YZr4N4 (space group I4/m) was studied in r²SCAN, where its magnetic moment equals 0.00 Bohr magnetons per atom.
Within r2SCAN+rVV10, I4/mmm Sr2TiO4(001) on Ibam SiS2(110), fit 2 is found to have a work of separation W_sep of 0.239 J/m2, a shortest interatomic distance across the interface of 3.14 angstrom and an interface dipole barrier of -0.112 eV.
W (110) [Im-3m] covered by LaZn5 (0001) [P6/mmm] was studied in r2SCAN+rVV10, where its work of separation W_sep equals 3.87 J/m2, its shortest interatomic distance across the interface equals 2.57 angstrom and its work function of LaZn5 minus that of W equals -0.158 eV.
Within r2SCAN+rVV10 with HSE06 band edges, SrSn (001) [Cmcm] deposited on MoS2 (0001) [P63/mmc], lattice match 2 (remark: this method failed a lab check: a barrier's change between two metals on one substrate) is found to have a Schottky barrier height for electrons of 0.369 eV and a Schottky barrier height for holes of 1.08 eV.
Sr0.5Pb0.5SnO3/Sr0.5Pb0.5HfO3 on KTa0.75Nb0.25O3(001) was studied in a dielectric-dependent hybrid+SOC (remark: this method failed a lab check: barrier for electrons), where its ΔE_c (Sr0.5Pb0.5HfO3 relative to Sr0.5Pb0.5SnO3) equals 0.673 eV.
CaFI on TiNBr was studied in r2SCAN+rVV10 with HSE06 band edges (remark: this method failed a lab check: barrier for holes), where its ΔE_v (TiNBr relative to CaFI) equals 0.0647 eV.
Within r²SCAN, a Pr2BiO2(103) slab (space group I4/mmm) is found to have a γ_surf of 0.77 J/m2.
ZrGe (001) [Pnma] covered by ScTe (10-13) [P63/mmc], lattice match 2 was studied in r2SCAN+rVV10, where its work of separation W_sep equals 1.66 J/m2, its shortest interatomic distance across the interface equals 2.67 angstrom and its work function of ScTe minus that of ZrGe equals -0.441 eV.
Within r2SCAN+rVV10, Ba2ZnO3 (001) [C2/c] covered by Zr3Te (100) [I-4] (remark: this method failed a lab check: work of separation) is found to have a work of separation W_sep of 1.81 J/m2.
Within r2SCAN+D4, YBiTe3 (space group R3m) is found to have an incompressibility of 27 GPa.
AlIr on amorphous HfO2 was studied in r²SCAN (remark: a learned potential made the glass), where its work function of the separated electrode equals 4.32 eV and its unrelaxed W_ad equals 2.58 J/m2.
Within r²SCAN, a Sn/ZnTe (001) stack is found to have an interface energy E_int of 0.452 J/m2.